{"formula": "α-cristobalite SiO2(101) surface with 4.9 single silanol groups per nm²", "case": "band of the antisymmetric N-C stretch of CH3 bonded to N (mixed with the rock of CH3 bonded to N; the lower in wavenumber of 2 such; one mode per cell) at the reacting site after the step O-H* + SiMe2(NMe2)2 → O-SiMe(NMe2)2* + CH4, 1.6 nm² supercell", "xc": "PBEsol", "remark": "such values missed their lab check in r2SCAN+rVV10; the product may have lower forms", "vibrational frequency in the harmonic approximation [cm^-1]": 1147}
{"formula": "β-Si3N4(0001) with 6.0 NH2 and 6.0 NH per nm²", "case": "band of the Si-N stretch of NH2 bonded to Hf and Si (one mode per cell) at the reacting site after the step N-Hf(NH2)(NMe2)2* + NH3 → N-Hf(NH2)2(NMe2)* + HNMe2 (earlier: Hf(NMe2)4 binds at N-H and loses NMe2 as HNMe2, then NH3 replaces the grafted group's NMe2 with NH2, releasing HNMe2), 1.5 nm² cell", "xc": "rev-vdW-DF2", "remark": "such values missed their lab check in r2SCAN+rVV10; the product may have lower forms", "vibrational frequency in the harmonic approximation [cm^-1]": 770}
{"formula": "α-Al2O3", "sg": "R-3c", "case": "Ga on Al's site next to N on O's site, charge +3, C1 symmetry, local vibrational mode: the only one", "xc": "RPBE at r2SCAN's lattice", "remark": "its lab check passed, but had no case like this; may lie within the host's longitudinal optical band", "vibrational frequency in the harmonic approximation [cm^-1]": 865}
{"formula": "HfO2", "sg": "Pca21", "case": "La_Hf–N_O pair, charge 0, at a 4-fold site of O, C1 symmetry, local vibrational mode: the only one, mainly a stretch of O-N", "xc": "r2SCAN", "remark": "its lab check passed, but had no case like this; the structure may be metastable in r2SCAN; may lie within the host's longitudinal optical band", "vibrational frequency in the harmonic approximation [cm^-1]": 803}
{"formula": "clean Mo(110)", "case": "band of the antisymmetric stretch of H bonded to Mo and Si (mixed with the symmetric stretch of H bonded to Mo and Si; one mode per cell) at the reacting site before the step SiH2* → SiH* + H* (earlier: SiH4 dissociates at its bond to H, then the fragment gives H to the face), 1.1 nm² supercell", "xc": "PBEsol", "remark": "such values missed their lab check in r2SCAN+rVV10", "vibrational frequency in the harmonic approximation [cm^-1]": 991}
{"formula": "GaN", "case": "B_Ga–Fe_Ga pair, charge 0, C1 symmetry, local vibrational mode: the highest of 7", "xc": "HSE06 at r2SCAN's lattice", "remark": "may lie within the host's longitudinal optical band", "vibrational frequency in the harmonic approximation [cm^-1]": 778}
{"formula": "amorphous InGaZnO4 surface model (OH coverage = 6.9 nm⁻²)", "case": "band of the antisymmetric deformation of CH3 bonded to Si (4 modes per cell) at the reacting site after the step O-H* + O-SiMe2(NMe2)* → (O)2SiMe2* + HNMe2 (earlier: SiMe2(NMe2)2 binds at O-H and loses NMe2 as HNMe2), 1.2 nm² supercell", "xc": "rev-vdW-DF2", "remark": "such values missed their lab check in r2SCAN+rVV10; one small patch, and a learned potential made the glass; the product may have lower forms", "harmonic vibrational frequency (intensity-weighted average) [cm^-1]": 1407}